DFT results

crystal; space group; system; functional; remark; result
Ag₂FrRbTe₂; P3̄m1, No. 164; shear strain of +3.38% between the [112̄0] and [11̄00] directions; HISS; -; "calculated min. direct gap 1.445 eV; E(ε) − E(0) 2.381 meV atom⁻¹; shear stress 0.611 GPa"
CdGa₂Sc₃; P4/mmm, No. 123; -; HSEsol; -; volume per atom 19.2 A^3/atom
Ba2TiMnSe6; P-3m1; +0.75% biaxial strain in the (0001) plane; SevenNet-l3i5 (machine-learned potential); not the ground state; volume per atom 26.3 A^3/atom
Mo₂NiRh; P4/mmm, No. 123; -; PET-OMat-S (machine-learned potential); -; ΔEf -0.08 eV per atom
Al₂As₇Ga₂In₃; I4̄m2, No. 119; -; PET-OMAD-S (machine-learned potential); -; ΔEf -0.28 eV per atom
As₂Ba₄BrH; R3̄m, No. 166; biaxial ε∥ = +3%, (0001) plane; hybrid DFT (HSE06); without LO-TO splitting; highest-frequency Γ mode without LO–TO splitting 578 cm^-1
AlCaPdSi₂; I4̄m2, No. 119; -; BEEF-vdW; -; density of states within about 0.2 eV of the Fermi energy 0.224 states/eV per atom
Al₃MoNi₂; P4/mmm, No. 123; -; optB88-vdW; -; volume per atom 13.1 A^3/atom